First-principles data

At the r2SCAN level, LiH2C5O4 (P-1, #2) (at 300 K) shows a κL of 2.1 W/m-K, a lattice thermal conductivity κl in the absence of isotopic disorder of 2.1 W/m-K, a κ_lat (grain size 100 nm) of 1.8 W/m-K, a lattice thermal diffusivity of 1.1 mm²/s and a heat-capacity-weighted anharmonic linewidth-to-frequency ratio in percent of 2.5. At the r2SCAN level, Ca6CoC2N7 (P21212, #18) (at 300 K) shows a κL of 3.3 W/m-K, a lattice thermal conductivity κl in the absence of isotopic disorder of 3.3 W/m-K, a κ_lat (grain size 100 nm) of 2.8 W/m-K, a lattice thermal diffusivity of 1.5 mm²/s and a heat-capacity-weighted anharmonic linewidth-to-frequency ratio in percent of 1.9. According to r2SCAN, CuAuF6 (R-3) (at 300 K) has a κL,a of 5.8 W/m-K, a lattice thermal conductivity along the b axis of 5.8 W/m-K and a κL along c of 9.0 W/m-K. At the r2SCAN level, Sn3WP6O24 (R3, #146) (at 300 K) shows a κL,a of 1.5 W/m-K, a lattice thermal conductivity along the b axis of 1.5 W/m-K and a κL along c of 1.2 W/m-K. At the r2SCAN level, BaPt(PO4)2 (C2/m) (at 300 K) shows a κL,a of 2.6 W/m-K, a lattice thermal conductivity along the b axis of 4.3 W/m-K and a κL along c of 2.1 W/m-K. According to r2SCAN, Al2Ca3Ge3O12 garnet (at 600 K) has a κL of 5.4 W/m-K, a κ_lat (grain size 100 nm) of 3.9 W/m-K and a lattice thermal diffusivity of 1.6 mm²/s. Measurements on V2O5 (Pmmn) find a thermal conductivity of 4.4 W/(m K) (298 K). According to r2SCAN, vanadium(V) oxide (Cc, #9) (at 300 K) has a κL,a of 3.5 W/m-K, a lattice thermal conductivity along the b axis of 1.8 W/m-K and a κL along c of 3.1 W/m-K. According to r2SCAN+U+rVV10, MoMnTeO6 (P21212, #18) (at 300 K) has a κL of 2.3 W/m-K, a lattice thermal conductivity κl in the absence of isotopic disorder of 2.3 W/m-K, a κ_lat (grain size 100 nm) of 1.9 W/m-K, a lattice thermal diffusivity of 0.95 mm²/s, a volumetric heat capacity at constant volume of 2.39 MJ/(m³ K) and a heat-capacity-weighted anharmonic linewidth-to-frequency ratio in percent of 3.5. At the r2SCAN+U level, iron(II) dihydrogen diphosphate (C2/c, #15) (at 600 K) shows a κL of 2.2 W/m-K, a lattice thermal conductivity κl in the absence of isotopic disorder of 2.2 W/m-K, a lattice thermal diffusivity of 0.71 mm²/s and a heat-capacity-weighted anharmonic linewidth-to-frequency ratio in percent of 5.4. According to r2SCAN, CaB2O4 (Pbcn) (at 300 K) has a κL,a of 3.0 W/m-K, a lattice thermal conductivity along the b axis of 9.9 W/m-K and a κL along c of 2.5 W/m-K. At the r2SCAN level, diphosphorus pentoxide (Fdd2, #43) (at 300 K) shows a κL,a of 6.5 W/m-K, a lattice thermal conductivity along the b axis of 4.7 W/m-K and a κL along c of 3.2 W/m-K. According to r2SCAN+rVV10, PdSO3 (P21/m) (at 600 K) has a κL,a of 1.7 W/m-K, a lattice thermal conductivity along the b axis of 7.4 W/m-K and a κL along c of 4.2 W/m-K. According to r2SCAN, Cs3B12H12Br (R-3m, #166) (at 300 K) has a κL,a of 0.54 W/m-K, a lattice thermal conductivity along the b axis of 0.54 W/m-K and a κL along c of 0.57 W/m-K. According to r2SCAN, CaB5O7F3 (Cmc21, #36) (at 600 K) has a κL of 1.8 W/m-K, a lattice thermal conductivity κl in the absence of isotopic disorder of 1.9 W/m-K, a κ_lat (grain size 100 nm) of 1.8 W/m-K, a lattice thermal diffusivity of 0.57 mm²/s and a heat-capacity-weighted anharmonic linewidth-to-frequency ratio in percent of 3.6.